Hf0.5Zr0.5O2 (polar orthorhombic Pca2₁) doped with Sc on 12.5% of the cation sublattice and charge-balanced by vacancies on 3.12% of O sites ((111) film, -2% biaxial strain, one Hf14Zr14Sc4O62 SQS) was studied in r2SCAN+rVV10 (remark: the polar phase is strongly distorted), where its mean Born effective charge of Sc equals 3.92 e, its mean Born effective charge of Hf equals 5.19 e, its mean Born effective charge of Zr equals 5.31 e and its mean Born effective charge of O equals -2.62 e.

Within r2SCAN+rVV10, HfO2 (polar orthorhombic Pca2₁) doped with Sc on 6.25% of the cation sublattice and charge-balanced by vacancies on 1.56% of O sites ((001) film, 0% biaxial strain, one Hf30Sc2O63 SQS) is found to have a mean Born effective charge of Sc of 3.90 e, a mean Born effective charge of Hf of 5.17 e and a mean Born effective charge of O of -2.59 e.